crystal	system	method	Hirshfeld charge on each Al atom [e]	least positive Hirshfeld charge on one methyl ligand [e]	maximum Hirshfeld charge on a single methyl ligand [e]
gaseous Al2Me6	name: trimethylaluminium dimer	ωB97X-D3(BJ)	0.44	-0.20	-0.04